cubic Ti (titanium) in Fm-3m, (110)-oriented surface, thickness t = 5.7 Å by PBEsol -> surface energy 2.1 J/m2; vs experimental value: Ti (P63/mmc): mean surface energy = 1.7 J/m²
rhombohedral SrPb2Al3Ge3H3 in R3 by r2SCAN -> density 5.662 g/cm³, mean distance to the nearest neighbour 2.110 Å, lattice constant a 7.282 Å, lattice constant c 15.40 Å, mean distance from Sr to its 3 nearest neighbours 2.461 Å, mean distance from Pb to its 3 nearest neighbours 2.601 Å
β-tin monotelluride(001) surface, thickness t = 9.4 Å by PBE (remark: doubtful: it includes the strain energy of another functional's geometry) -> surface energy 0.2 J/m2
Ta2Nb2AsP3 in Cm by PET-OMat-S (machine-learned potential) -> energy of formation -0.9 eV/atom
rhombohedral Ca2N (calcium subnitride) in R-3m, (11-20)-oriented surface, thickness t = 3.6 Å by r2SCAN (remark: doubtful: it includes the strain energy of another functional's geometry) -> surface energy 0.7 J/m2
BiSbSeTe2, Zn substituting for Sb in a sheet, 14.3% Zn by PBEsol (remark: doubtful) -> work function 5.3 eV
epsilon-indium(II) selenide, nanosheet, 1 monolayer by LDA -> ionization energy 6.2 eV
orthorhombic titanium vanadium tungsten oxide TiVW2O10 in Pmm2 by PBEsol (remark: doubtful: it includes the strain energy of another functional's geometry) -> energy of mixing from TiWO5 and VWO5 in the Pmm2 structure 5.088 meV/atom